| formula | symmetry | theory | result |
|---|---|---|---|
| Ba$_{2}$NiPdSb$_{2}$ | P-6m2, no. 187 | r2SCAN+rVV10 | stiffness matrix element C$_{11}$ 102 GPa; stiffness matrix element C$_{12}$ 61.5 GPa; stiffness matrix element C$_{13}$ 31.7 GPa; stiffness matrix element C$_{33}$ 79.4 GPa; stiffness matrix element C$_{44}$ 27.0 GPa |
| Na$_{2}$Pb(BO$_{3}$)$_{2}$ | R-3, no. 148 | r²SCAN | average Na Bader charge 0.88 e; average Pb Bader charge 2.24 e; average B Bader charge 2.41 e; average O Bader charge -1.47 e |
| ScTi$_{3}$S$_{6}$ | P-1, no. 2 | r²SCAN | main component V$_{zz}$ of the EFG tensor at Sc -2.96 ×10²¹ V/m²; Sc quadrupolar asymmetry parameter η$_{Q}$ 0.15; magnitude of the Sc quadrupole coupling constant 15.8 MHz; max. NQR freq. (Sc) 3.37 MHz |
| Zr$_{3}$C$_{2}$N | C2/c, no. 15 | r²SCAN | stiffness matrix element C$_{44}$ 191 GPa; stiffness matrix element C$_{55}$ 190 GPa; stiffness matrix element C$_{66}$ 183 GPa; stiffness matrix element C$_{15}$ -7.9 GPa; stiffness matrix element C$_{25}$ 9.2 GPa; stiffness matrix element C$_{35}$ 1.6 GPa |